GaAlNAs (space group P3m1), (112̄0) surface plane, 7.2-Å-thick slab
functional: PBE+D3(BJ)
remark: doubtful: it includes the strain energy of another functional's geometry
surface energy σ: 0.4 J/m^2

AlN, (101̄0) surface plane, 8.1-Å-thick slab
functional: r2SCAN
electron affinity (EA): 2.7 eV
experiment: AlN (P63mc): electron affinity 1.9 eV

GeBiSbSe₄ (space group R3m), isolated sheet, 2 layers thick
functional: rev-vdW-DF2
mean NN distance: 2.808 Å
vertical distance between the top and bottom atoms: 23.67 Å
mean layer spacing: 13.15 Å

SrGa₂ (space group P6/mmm), neutral Sr vacancy (VSr), 24-atom host supercell
functional: BLYP
DOS within ~0.4 eV of EF: 0.524 states/eV per atom

SnSi3Ge4 (space group Amm2), Sb substituting for Ge (next to 4 Si), 1 in 16
functional: vdW-DF-cx
theoretical ε(lowest unoccupied) − ε(highest occupied): 0.000 eV

W₂HfMoS₄Se₄ (space group Pm), isolated sheet, 2 layers thick
functional: r2SCAN+rVV10
DOS within ~0.2 eV of EF: 0.360 states/eV per atom

Ag₅HgSbO₆ (space group P3̄1c), neutral Ag vacancy (VAg) (3-fold site), 26-atom host supercell
functional: r2SCAN
remark: doubtful: the moment doesn't fit the electron count, so bands are partly filled on this k-mesh
total spin moment per cell: 0.843 μB
largest atomic spin magnetic moment: 0.074 μB

BN (space group P-6m2), neutral B interstitial, 48-atom cell
functional: rVV10
maximum change in position of a host atom: 0.570 Å